DFT results

1. TaB (space group Cmcm), tellurium dissolved at low concentration: r²SCAN (remark: it replaces Ta; with a chemical potential of -1.28 eV for the replaced atom) heat of solution from its element 6.33 eV
2. CrB-type MnB, aluminum dissolved at low concentration: r²SCAN (remark: it replaces Mn; with a chemical potential of -0.82 eV for the replaced atom) heat of solution from its element 0.33 eV
3. Ce2PtIn8 (space group P4/mmm), dilute Sn solute: r²SCAN (remark: it replaces In; with a chemical potential of -0.26 eV for the replaced atom) heat of solution from its element -0.32 eV
4. ScGe$_2$ (space group Cmcm), phosphorus dissolved at low concentration: r²SCAN (remark: it replaces Ge; with a chemical potential of 0.0 eV for the replaced atom) heat of solution from its element -0.76 eV
5. Sr$_2$Cr$_3$As$_2$O$_2$ (space group I4/mmm), aluminum dissolved at low concentration: r²SCAN (remark: it replaces Cr; with a chemical potential of -0.24 eV for the replaced atom) heat of solution from its element -1.66 eV
6. HfAl4C4 (space group P-3m1), dilute Ir solute: r²SCAN (remark: it replaces C; with a chemical potential of 0.0 eV for the replaced atom) heat of solution from its element 0.86 eV
7. Co$_3$B (space group Pnma), aluminum dissolved at low concentration: r²SCAN (remark: it replaces Co; with a chemical potential of 0.0 eV for the replaced atom) heat of solution from its element -0.64 eV
8. Nb$_3$B$_3$C (space group Cmcm), aluminum dissolved at low concentration: r²SCAN (remark: it replaces Nb; with a chemical potential of -1.38 eV for the replaced atom) heat of solution from its element 0.94 eV
9. NbAs (space group I41md), dilute Ag solute: r²SCAN (remark: it replaces Nb; with a chemical potential of -1.35 eV for the replaced atom) heat of solution from its element 2.40 eV
10. D03 Ta$_3$W, silicon dissolved at low concentration: r²SCAN (remark: it replaces Ta; with a chemical potential of -0.01 eV for the replaced atom) heat of solution from its element -0.67 eV
11. Ni$_3$Sn$_4$ (space group C2/m), manganese dissolved at low concentration: r²SCAN (remark: it replaces Ni; with a chemical potential of -0.42 eV for the replaced atom) heat of solution from its element 0.07 eV
12. SnGe$_3$ (space group P-4m2), chromium dissolved at low concentration: r²SCAN (remark: it replaces Ge; with a chemical potential of 0.0 eV for the replaced atom) heat of solution from its element 1.45 eV
13. Hf2C (space group Fd-3m), dilute O solute on C's site: r²SCAN (remark: with a chemical potential of -2.32 eV for the replaced atom) heat of solution from its element -5.27 eV
14. SrCu4Sn2 (space group I4/mcm), dilute In solute: r²SCAN (remark: it replaces Sn; with a chemical potential of -0.28 eV for the replaced atom) heat of solution from its element -0.15 eV
15. cubic NbC, silicon dissolved at low concentration: r²SCAN (remark: it replaces Nb; with a chemical potential of -1.29 eV for the replaced atom) heat of solution from its element 2.11 eV
16. purple plague (AuAl$_2$) (space group Fm-3m), tin dissolved at low concentration: r²SCAN (remark: it replaces Al; with a chemical potential of -0.63 eV for the replaced atom) heat of solution from its element 0.21 eV